{"formula": "film of HfO2 on SiO2-covered Si(110)", "case": "Hf atom (bonded to 5 O at 2.00 to 2.07 Å; 2.7 Å from the defect's centre; 2.1 Å into the amorphous HfO2 from the SiO2/HfO2 interface nearest the channel's lower face) at interstitial H (charge +1; 2.4 Å into the amorphous HfO2 from the SiO2/HfO2 interface nearest the channel's lower face) in a stack", "xc": "HSE06 ΔSCF", "remark": "atoms' shifts narrowly missed their lab check; one small model of the interface; a final state kept from drawing electrons into an empty level; the frozen core made Hf's shifts 21% too large in test molecules", "ΔBE(Hf 4f) vs. the interior mean of defect-free amorphous HfO2 [eV]": 0.37}
{"formula": "orthorhombic Hf0.5Zr0.5O2(100) on amorphous SiO2", "case": "Hf atom (bonded to 6 O at 1.96 to 2.82 Å and 1 H at 1.98 Å; bonded to the added H; 1.3 Å into the orthorhombic Hf0.5Zr0.5O2 from the interface) at an O vacancy with added H (charge +1; 0.4 Å into the orthorhombic Hf0.5Zr0.5O2 from the interface) in a stack", "xc": "HSE06 ΔSCF", "remark": "atoms' shifts narrowly missed their lab check; one small model of the interface; the alloy is an ordered stand-in; includes a wider rearrangement of the stack; the frozen core made Hf's shifts 21% too large in test molecules", "Hf 4f BE shift vs. the same atom without the defect [eV]": 0.08}